rev-vdW-DF2 run on CHCCH* dissociation into CHC* and CH* on Ru(10-11) (remark: this method missed its lab check; no saddle, as the path falls straight to the products) finished: energy of the proposed path's top above the adsorbed reactant = 0.76 eV
DD-r²SCAN run on cubic Sc2O3 (Ia-3), vacancy of O, in its lowest form at each charge (remark: not checked against measurements) finished: transition level above valence band (+1/0) = 4.81 eV, pressure coefficient of the transition level's height above the valence band (+1/0) = -3 meV/GPa, pressure coefficient of the transition level's depth below the conduction band (+1/0) = 11 meV/GPa
binary-encounter-Bethe (BEB) theory on Hartree-Fock orbitals with an ωB97M-V threshold run on gaseous GeH2(OMe2), name: (dimethyl ether)dihydridogermanium (remark: not checked against measurements) finished: total electron-impact ionization cross section at 10 eV = 0.715 Å², total electron-impact ionization cross section at 12 eV = 1.55 Å², total electron-impact ionization cross section at 15 eV = 2.88 Å², total electron-impact ionization cross section at 20 eV = 5.27 Å², total electron-impact ionization cross section at 30 eV = 8.84 Å², total electron-impact ionization cross section at 50 eV = 11.5 Å²
HSE06 on r²SCAN+rVV10 geometries run on vacancy-compensated B-doped Pca2₁ Hf0.5Zr0.5O2, B on 12.5% of cation sites and vacancies on 3.12% of O sites, stress-free, one quasi-random Hf14Zr14B4O62 cell, uniform polarization reversal through the tetragonal structure (remark: the tetragonal structure is no minimum here, so the path may pass by others) finished: calculated band gap (at the transition state) = 5.52 eV
RPBE + transition-state theory with r²SCAN vibrations run on ZrSi (Cmcm, no. 63), silicon vacancy defect (remark: the same calculation in r2SCAN missed its lab check on diffusion in compounds; a lower path may exist) finished: log10 of the defect's own diffusion coefficient in cm²/s at 300 °C (along b) = -41.1
r2SCAN run on low-density a-InGaZnO4 (ρ = 5.53 g/cm³), O atom (bonded to 2 Ga and 1 Zn; 2.94 Å from the defect) at interstitial H (charge -1; as a hydroxyl; nearest metals Zn at 2.4 Å, Zn at 2.4 Å, Ga at 2.5 Å, In at 2.9 Å and Ga at 2.9 Å) (remark: such values missed their lab check; a learned potential made the glass; metals trap two of the electrons, and in HSE06 such forms are almost never as stable as charge +1; includes a lasting rearrangement of the glass) finished: quadrupole coupling C_Q of ¹⁷O = 4.24 MHz, field-gradient asymmetry η = 0.54
rev-vdW-DF2 run on metal–ligand bond scission on Ir(111) (Ir(cyclo[C(CH2)CHCHCHCH])(cod)* → Ir(cod)* + cyclo[C(CH2)CHCHCHCH]*), cod: 1,5-cyclooctadiene (remark: this method puts whole depositions too far uphill) finished: reaction energy (each species adsorbed separately) = -0.49 eV
ωB97M-V//ωB97X-D3(BJ) run on gaseous NbH2, name: niobium dihydride finished: Nb 4d share of the extra electron's orbital in the relaxed anion = 98 %, root-mean-square radius of the extra electron's orbital in the relaxed anion = 1.4 Å